First-principles data

Formula; Symmetry; System; Theory; Remark; Result
Ni3Au2Zn3; P-4m2; uniaxially strained by -1.5% along [001]; WC; -; N(E) within ~0.2 eV of E_F 0.395 states/eV per atom
MoHf2Se3Te3; P3m1; -; SG4; -; N(E) within ~0.2 eV of E_F 0.286 states/eV per atom
Sc3CuO; P4/mbm; -; r²SCAN+D3(BJ); -; N(E) within ~0.2 eV of E_F 0.640 states/eV per atom
MnRh2Al; P4/mmm; -; DFT-r2SCAN; -; "N(E) within ~0.2 eV of E_F 0.492 states/eV per atom; mean Fermi speed 3.630 10⁵ m/s; spin polarization near E_F 47.67 %; maximum atom-resolved spin moment 3.865 Bohr magnetons"
Zr2CoSi2; C2/m; -; DFT-r2SCAN; -; N(E) within ~0.2 eV of E_F 0.669 states/eV per atom
TaO2; Fmm2; -; HSE06+D3(BJ); -; "N(E) within ~0.2 eV of E_F 0.364 states/eV per atom; mean Fermi speed 3.326 10⁵ m/s"
Ti4Mo5Al; P4/mmm; -; DFT-PBEsol; -; N(E) within ~0.2 eV of E_F 1.180 states/eV per atom
Ni7CuN2; P4/mmm; -; MVS; -; "N(E) within ~0.2 eV of E_F 1.241 states/eV per atom; spin polarization near E_F -73.48 %; maximum atom-resolved spin moment 0.769 Bohr magnetons"
Mo3Al; Fm-3m; -; PBEsol+SOC; -; N(E) within ~0.2 eV of E_F 0.811 states/eV per atom
Ru4NiAl5; C2/m; -; DFT-HSE06; -; N(E) within ~0.2 eV of E_F 0.237 states/eV per atom
ZrCoPtAl; F-43m; -; DFT-r2SCAN; -; "N(E) within ~0.2 eV of E_F 0.210 states/eV per atom; mean Fermi speed 4.194 10⁵ m/s; spin polarization near E_F 62.09 %; maximum atom-resolved spin moment 1.734 Bohr magnetons"
bcc Al; -; at 5 GPa; DFT-HSE06; -; "N(E) within ~0.2 eV of E_F 0.338 states/eV per atom; mean Fermi speed 18.69 10⁵ m/s"
Ti5Fe4Ni; P4/mmm; -; DFT-HSE06; -; N(E) within ~0.2 eV of E_F 0.405 states/eV per atom
NbPt3; I4/mmm; ε_biax = +1.2% in the (001) plane; AM05; doubtful: the average over energy may be far from the value at the Fermi level itself, and can even change the other way; N(E) within ~0.2 eV of E_F 0.517 states/eV per atom
TiPt2S3Se3; P3m1; ε_biax = +1.6% in the (0001) plane; rev-vdW-DF2; -; "N(E) within ~0.2 eV of E_F 0.241 states/eV per atom; strain energy 4.689 meV atom⁻¹; direction-averaged in-plane stress σ_ip (positive for tension) 2.326 GPa"
PdCu2Si; P4/mmm; -; DFT-r2SCAN; -; "N(E) within ~0.2 eV of E_F 0.371 states/eV per atom; energy relative to the I4/mmm phase 12.30 meV atom⁻¹"
MgPt4PdSb; P4/mmm; -; DFT-r2SCAN; -; N(E) within ~0.2 eV of E_F 0.350 states/eV per atom
AgTeS2; Pmn2_1; -; r²SCAN+D3(BJ)-ATM; -; N(E) within ~0.2 eV of E_F 0.190 states/eV per atom
HfCuIn; P-62m; -; r²SCAN-L; -; N(E) within ~0.2 eV of E_F 0.334 states/eV per atom
In2Sb2Se3Te3; Imm2; -; DFT-r2SCAN; -; N(E) within ~0.2 eV of E_F 0.473 states/eV per atom
Mn2CoN; P-6m2; in the Mn2IrN lattice; r²SCAN+rVV10; -; "N(E) within ~0.2 eV of E_F 0.591 states/eV per atom; mean Fermi speed 2.038 10⁵ m/s; spin polarization near E_F -51.90 %; maximum atom-resolved spin moment 2.816 Bohr magnetons"
CoPt7; I4/mmm; -; DFT (LDA); -; "N(E) within ~0.2 eV of E_F 1.450 states/eV per atom; spin polarization near E_F -24.57 %; maximum atom-resolved spin moment 1.926 Bohr magnetons"
Pb2TaO4; I4/mmm; in the Ba2TaO4 lattice; DFT-PBEsol; -; N(E) within ~0.2 eV of E_F 0.393 states/eV per atom
Nb2Se3; P21/m; -; LAK; -; N(E) within ~0.2 eV of E_F 0.421 states/eV per atom
SrMg2Au2Al2; R-3m; -; DFT-HSE06; -; N(E) within ~0.2 eV of E_F 0.435 states/eV per atom
Nb2NiBi; P2_1/m; ε_biax = +0.5% in the (010) plane; DFT-PBEsol; -; "N(E) within ~0.2 eV of E_F 0.835 states/eV per atom; strain energy 0.294 meV atom⁻¹; direction-averaged in-plane stress σ_ip (positive for tension) 0.454 GPa"
VCuAl; P4/nmm; ε_biax = -1.5% in the (100) plane; DFT-r2SCAN; -; "N(E) within ~0.2 eV of E_F 0.508 states/eV per atom; strain energy 4.436 meV atom⁻¹; direction-averaged in-plane stress σ_ip (positive for tension) -3.231 GPa"
Ge3Pb5; Fmm2; -; WC; -; N(E) within ~0.2 eV of E_F 0.250 states/eV per atom
Pd5Ag2As; I4/mmm; ε_biax = -1.5% in the (110) plane; DFT-r2SCAN; -; "N(E) within ~0.2 eV of E_F 0.458 states/eV per atom; strain energy 1.435 meV atom⁻¹; direction-averaged in-plane stress σ_ip (positive for tension) -0.907 GPa"
RuNi2Cu3; Pm; ε_biax = +1% in the (010) plane; DFT-PBEsol; -; "N(E) within ~0.2 eV of E_F 1.093 states/eV per atom; strain energy 2.857 meV atom⁻¹; direction-averaged in-plane stress σ_ip (positive for tension) 3.841 GPa"
AlTa3; Immm; -; DFT (LDA); -; "N(E) within ~0.2 eV of E_F 0.912 states/eV per atom; mean Fermi speed 3.269 10⁵ m/s"
ScFeC2; Amm2; +1.6% (001) biaxial strain, out-of-plane dimension fixed; DFT (LDA); -; "N(E) within ~0.2 eV of E_F 0.609 states/eV per atom; mean Fermi speed 2.229 10⁵ m/s; spin polarization near E_F -23.60 %; maximum atom-resolved spin moment 0.656 Bohr magnetons; MAE (positive for easy axis) 0.001 meV atom⁻¹; K_MCA (> 0 for an easy axis) 0.021 MJ/m³"